{"compound": "neutral Ne atom interacting with a neutral Y atom in vacuum", "system": "b = 0 trajectory on the lowest electronic state found, as a function of relative translational energy", "method": "scalar-relativistic MP2", "remark": "not checked against measurements", "minimum approach distance at an energy of 1 eV [Å]": 2.127, "minimum approach distance at an energy of 3 eV [Å]": 1.785, "minimum approach distance at an energy of 10 eV [Å]": 1.484, "minimum approach distance at an energy of 30 eV [Å]": 1.211, "minimum approach distance at an energy of 300 eV [Å]": 0.683, "minimum approach distance at an energy of 1000 eV [Å]": 0.4647}
{"compound": "amorphous SiO2 with 4.1 OH per nm²", "system": "MoO2Cl2 adsorbed on a full inhibitor layer of HCOOH (bound by HCOOH + OH* → CHO2* + H2O; 4.1 per nm²), 1.45 nm² cell", "method": "r²SCAN+rVV10", "remark": "one patch of a glass that a learned potential made; the slab has a lower form", "smallest separation between an Mo atom of the molecule and an O atom of an inhibitor [Å]": 2.61, "Mo height of the precursor above the pristine layer's top heavy atom [Å]": -0.8, "q_Bader of the adsorbed molecule [e]": -0.03}
{"compound": "amorphous indium gallium zinc oxide with an atomic ratio of In:Ga:Zn = 1:1:4", "system": "O atom (bonded to 1 In, 1 Ga and 1 Zn; to 1 In, 1 Ga and 2 Zn without the defect; 2.37 Å from the defect) at an O vacancy (charge +2; the missing O was bonded to 2 In and 2 Zn; nearest metals Zn at 2.4 Å, In at 2.4 Å, In at 2.4 Å, Zn at 2.9 Å and Zn at 3.4 Å)", "method": "r2SCAN", "remark": "not checked against measurements; a learned potential made the glass; without the cell's charged background, about 0.2 eV higher per unit of positive charge; with the core hole its sign may differ", "initial-state ΔBE(O 1s) vs. the O mean in the defect-free film [eV]": 0.35, "initial-state oxygen 1s core-electron binding energy minus that of the same atom without the defect [eV]": 0.43}
{"compound": "attack of HF on Sn(OH)3-OSn(OH)2CH3 (a cluster representing a tin-oxo resist) that breaks the Sn–O bond in water", "system": "explicit solvation by 3 further H2O, 1 mol dm⁻³ etchant, mechanism in which the metal first coordinates the new ligand", "method": "r²SCAN-D4/SMD//B3LYP-D4", "remark": "this method missed its lab check; rough, as its top isn't a saddle; the metal has fewer neighbors than in many solids, so may react far more easily than its film; the metal may hold too few waters; ωB97M-V's barriers on metals are below measured ones; forms with a further bridge, which can be much lower, were left out", "activation free energy at 25 °C (largest rise from the reactants or any earlier minimum) [kJ/mol]": 38.8, "decadic logarithm of the Eyring–Polanyi rate per bond in s⁻¹ at 25 °C with etchant at 1 mol dm⁻³": 6.0}
{"compound": "ZnO", "space_group": "P63mc, No. 186", "system": "hexagonal wurtzite, shear plane (0001), shear direction [1-100], cell otherwise free to deform", "method": "r2SCAN", "separation of the zinc–oxygen neighbours most extended by the load when sheared to 38.5% strain [Å]": 2.141}
{"compound": "bare a-InGaZnO4 surface", "system": "intact adsorbed HfCl4, coverage = 0.86/nm2", "method": "r²SCAN on r²SCAN+rVV10 geometries", "remark": "one small patch, and a learned potential made the glass", "ΔE_vac (adsorbate-covered minus adsorbate-free surface) [eV]": 0.42}
{"compound": "gaseous Ge(OEt)2", "system": "name: diethoxogermanium", "method": "ωB97M-V//ωB97X-D3(BJ)", "ΔE_relax (cation, neutral geometry → rearranged cation geometry) [eV]": -0.91}
{"compound": "CaNiGeH", "space_group": "P4/nmm, No. 129", "system": "DFT-r2SCAN optimised crystal structure", "method": "PBEsol + Boltzmann transport with a constant mean free path", "remark": "the same calculation in r2SCAN missed its lab check; so anisotropic that a polycrystal's value can lie far from the mean", "ordinary Hall coefficient for B ∥ a and ω_cτ ≪ 1 at 295 K (R_H < 0 for electrons) [×10⁻¹⁰ m³/C]": 4.52, "R_H (ordinary, B → 0, B ∥ c, T = 295 K, negative if electron-like) [×10⁻¹⁰ m³/C]": -0.788, "ordinary ⟨R_H⟩ (295 K, B → 0, orientation average) [×10⁻¹⁰ m³/C]": 2.75}
{"compound": "amorphous indium gallium zinc oxide with an atomic ratio of In:Ga:Zn = 5:1:6", "system": "Zn atom (bonded to 5 O; to 4 O without the defect; 2.92 Å from the defect) at an O vacancy (charge 0; the missing O was bonded to 2 In and 2 Zn; nearest metals Zn at 2.1 Å, In at 2.3 Å, Zn at 2.3 Å, In at 2.5 Å and Zn at 2.9 Å)", "method": "r2SCAN", "remark": "such values missed their lab check; a learned potential made the glass; it may ionize in a larger cell", "C_Q(⁶⁷Zn) [MHz]": 15.1, "EFG asymmetry parameter η": 0.36}
{"compound": "initially clean monoclinic ZrO2(-111) with 0.8 O atoms per nm² replaced by S", "system": "1.33 nm² surface cell", "method": "HSE06//r²SCAN+rVV10", "VBM of the upper half of the slab vs. vacuum [eV]": -7.43, "LUMO level of the upper half of the slab relative to vacuum [eV]": -2.63}
{"compound": "clean, stepped (001) surface of silicon (2×1, SB steps, rebonded edge)", "system": "reaction SiH4(g) → SiH3* + H* (dissociative adsorption) at the two atoms of the upper terrace's last dimer (bare Si and bare Si), 4.73 nm² surface cell", "method": "RPBE//r²SCAN+rVV10", "remark": "not checked against measurements; the steps were kept buckled, though a level form with spins is lower in some methods", "adsorption energy of the reactant before it reacts (negative values mean binding) [eV]": 0.04, "product energy referenced to the separated reactants [eV]": -1.65}
{"compound": "CaAuIn", "space_group": "Pnma", "system": "r2SCAN structure, axes b < a < c", "method": "r2SCAN", "specific Sharvin conductance, (001) plane [×10¹⁵ S/m²]": 0.355, "specific Sharvin conductance, (100) plane [×10¹⁵ S/m²]": 0.269, "specific Sharvin conductance, (010) plane [×10¹⁵ S/m²]": 0.393, "specific Sharvin conductance, (110) plane [×10¹⁵ S/m²]": 0.367, "specific Sharvin conductance, (101) plane [×10¹⁵ S/m²]": 0.327, "specific Sharvin conductance, (011) plane [×10¹⁵ S/m²]": 0.394}
{"compound": "BN", "space_group": "F-43m", "system": "interstitial Cu, charge -1, no free-carrier scattering", "method": "r²SCAN + T-matrix and Boltzmann transport", "remark": "this method missed its lab check on dopants that give free carriers; the defect's scattering is probably a little low", "defect concentration giving Δκ_L/κ_L,0 = −10% at 300 K [cm^-3]": 1.9e+18, "defect concentration giving Δκ_L/κ_L,0 = −50% at 300 K [cm^-3]": 3.2e+19}
{"compound": "neutral Sr atom interacting with a neutral Te atom in vacuum", "system": "lowest-energy electronic solution found, vs. two non-interacting atoms", "method": "scalar-relativistic ωB97M-V", "remark": "not checked against measurements", "interatomic potential energy U(r) at r = 2.2 Å [eV]": 0.956, "interatomic potential energy U(r) at r = 2.4 Å [eV]": -1.282, "interatomic potential energy U(r) at r = 2.6 Å [eV]": -2.218}
{"compound": "the aqueous cleavage of the Si-Si bond of Si(SiH3)F2-SiH3 (a cluster model of silicon) by HF2⁻ with NH4⁺", "system": "3 further explicit waters, etchant at 1 mol/L, its parts already together, associative path", "method": "ωB97M-V/C-PCM//B3LYP-D4", "remark": "this method missed its lab check; in ωB97M-V/SMD it lies below a neighboring minimum, so is no barrier from that side", "ΔG‡ of TS4 measured from the separated reactants at 25 °C (step with 2 H transfers) [kJ/mol]": 47.8}
{"compound": "amorphous MoO3 with 4.1 × 10¹⁴ OH/cm² (model of Mo native oxide)", "system": "MoF6 adsorbed, 1.46 nm² supercell", "method": "r²SCAN+rVV10", "remark": "one patch of a glass that a learned potential made", "supercell dipole moment change due to adsorption, positive when the positive end points to the vacuum [e Å]": -0.12, "ZPVE contribution to the adsorption energy [eV]": 0.06, "ΔS_ads^harm at 250 °C, 1 bar [J/(mol K)]": -179}
{"compound": "surface reaction SiH2I2_ads → SiH2I_ads + I_ads on single-crystal Cu(111)", "method": "r²SCAN+rVV10//rev-vdW-DF2", "remark": "not checked against measurements; an adsorbate has partly split", "reaction energy relative to isolated adsorbed species, without coadsorbate interactions [eV]": -0.14}
{"compound": "a-SiOCN containing 11 at.% H (Si40O40N18C10H14 cell)", "system": "reaction Si-N + HF → Si-F + H-N of one molecule with one Si-N bond, attack at Si bearing 2 O and 2 N, one 1.72 Å bond chosen as representative, leaving N attached to 3 Si with its other bonds 118° and 118° from it", "method": "transition-state theory on r²SCAN+rVV10", "remark": "not checked against measurements; the glass is a bond-switching model; other bonds change too; may be several orders of magnitude too high; the highest of 2 saddles; rough, as the saddle's unstable mode wasn't resolved; the attacked bond doesn't fully break; no tunnelling or back reaction", "intrinsic rate constant at 25 °C with the molecule in place at the bond (log10 of the value in s⁻¹)": -16.6, "lg r at 25 °C (reaction frequency r per bond in s⁻¹, gas uptake equilibrated at 1 bar)": -18.6}
{"compound": "extra Cu atom in ordinary-density amorphous SiO2 built by bond switching", "system": "in the -1 charge state, mean over the most stable site of each cell", "method": "r2SCAN", "remark": "this method missed its lab check; the glass is a bond-switching model", "NN distance around Cu [Å]": 1.90}
{"compound": "a-Si4O5N2", "system": "reaction Si-O + NH3 → Si-NH2 + H-O of one molecule with one Si-O bond, lowest obtained in a survey of bonds of the same type", "method": "rev-vdW-DF2 on r²SCAN+rVV10 geometries", "remark": "barely checked against measurements; a learned potential made the glass; probably about 0.2 eV too low, to judge by coupled cluster on molecules", "transition state energy E_TS (referenced to the free gas and pristine glass) [eV]": 0.43}
{"compound": "P63mc ZnO containing 2.6×10²¹ cm⁻³ of Lu_Zn substitutional defects (6.25% of Zn sites)", "system": "neutral dopants arranged periodically, fixed undoped r2SCAN cell, without spin-orbit interaction", "method": "r2SCAN", "remark": "not checked against measurements", "dopant-induced energy shift of the lowest-lying state split from the valence-band edge [eV]": -0.589, "weight of the lowest split VBM level in the spectral function [%]": 8, "energy shift upon doping of the second-lowest component of the split valence band maximum [eV]": -0.009, "spectral weight in the next-to-lowest level arising from valence band edge splitting [%]": 77}
{"compound": "HI adsorbed on Ru/Si-terminated CsCl-type RuSi(110)", "method": "r²SCAN+rVV10//rev-vdW-DF2", "remark": "the same calculation in rev-vdW-DF2 missed its lab check", "energy of adsorption (negative = exothermic) [eV]": -0.65}
{"compound": "amorphous HfO2 with 6.7 OH per nm²", "system": "reaction O-H* + HfCl4 → O-HfCl3* + HCl at a full inhibitor layer of (dimethylamino)trimethylsilane (bound by SiMe3(NMe2) + H* → SiC3H9* + C2H7N; 2.5 per nm²), less one molecule per cell,, 1.19 nm² cell, gas at 10 Pa", "method": "transition-state theory on optB88-vdW//r²SCAN+rVV10", "remark": "not checked against measurements; from a constrained structure, not a true saddle; one patch of a glass that a learned potential made; the products lie above the transition state; with estimated vibrations", "Arrhenius activation energy at 250 °C, relative to the adsorbed state [eV]": 1.34, "base-10 logarithm of the unimolecular rate constant from the adsorbed state in s⁻¹ at 250 °C": 0.2, "decadic logarithm of the reaction probability per incident molecule at 250 °C": 0.0}
{"compound": "4H-SiC", "system": "substitutional Y on the C site, substitutional 2a site bonded to 4 Si, mean bond length at the site 1.89 Å, atoms exchanged with the pure elemental phases", "method": "HSE06", "remark": "an unsure finite-size correction; a hybrid suits this metal reservoir poorly; not checked against measurements", "charge-state +5 formation energy (E_F at the VB maximum) [eV]": 4.45}